Simulation summary

amorphous mixed oxide of indium, gallium and zinc in the atomic proportions 2:1:2, O atom (bonded to 1 Ga and 3 Zn; 2.49 Å from the defect) at interstitial H (charge -1; as H on metal; nearest metals In at 1.8 Å, In at 2.2 Å, Ga at 2.7 Å, Zn at 2.8 Å and Ga at 2.9 Å) by HSE06 on r2SCAN geometries (remark: such values missed their lab check; a learned potential made the glass; usually not the lowest form at this charge; the sign means little, as η is near 1) → electric quadrupole coupling constant C_Q of the O-17 nucleus 3.44 MHz